Calculated properties

Within r²SCAN, LiYGe (P-62m) is found to have a bulk modulus of 64 GPa.
Within r²SCAN+rVV10, Hg2CdTe3 (Cc) is found to have a density ρ of 7.14 g/cm³, an E_compound − E_competing phases of 4 meV atom⁻¹ and an E_coh per atom of 1.98 eV per atom.
Within r²SCAN+rVV10, the HgZn2Te3(100) surface (Imm2) is found to have a depth of the valence band maximum below the vacuum level in semilocal DFT of 5.17 eV and an EA (semi-local DFT) of 4.14 eV.
the Zr3N(11-22) surface (P6322) was studied in r²SCAN, where its WF equals 3.13 eV.
Within r²SCAN, the GdCo3B2(10-10) surface (P6/mmm) is found to have a surface formation energy of 2.57 J/m².
Ag3ZnF6 (P21/c) was studied in HSE, where its theoretical VBM–CBM gap equals 1.63 eV.
LuHfN2 (I41/amd) was studied in r²SCAN, where its density ρ equals 12.92 g/cm³, its E_coh per atom equals 7.07 eV per atom and its N(E_F) equals 0.217 per eV per atom.
Within r²SCAN+rVV10, Pb2TeS (R-3m) is found to have an E_b (hydrogenic donor) of 0.0 meV, an effective Bohr radius of a hydrogenic donor of 897.9 Å and a static dielectric constant for point-charge screening of 298.6.
Within r²SCAN+rVV10, TaWS4 (Pm) is found to have a formation energy of -1.05 eV per atom.
Within r²SCAN, against HSE06's band edges, interstitial Fe in tetragonal SrHfO3 (I4/mcm) is found to have a position of the defect's donor level below E_CBM of 1.46 eV, an acceptor ionization energy ΔE_A from the valence band edge of 4.82 eV and a trap depth of the deepest defect level, relative to the nearest band edge of 2.31 eV.
Within r²SCAN, the NdIr2Zn9(110) surface (I41/amd) is found to have a surface formation energy of 1.18 J/m².
Within r²SCAN, Hf3Si2 (P4/mbm) is found to have a mean atomic volume of 17.9 Å³ per atom.
Ag2MgSiSe4 (I-42m) was studied in r²SCAN, where its net magnetization equals 0.00 Bohr magnetons per atom.
the ScPtSi(101) surface (Pnma) was studied in r²SCAN, where its surface formation energy equals 1.52 J/m².
Within r²SCAN, the (01-15) surface of Al2Ti5N3 (R-3m) is found to have a surface formation energy of 1.98 J/m².
DyPt2In (P63/mmc) was studied in GGA-PBEsol, where its density ρ equals 14.10 g/cm³, its E_compound − E_competing phases equals -19 meV atom⁻¹ and its N(E_F) equals 0.54 per eV per atom.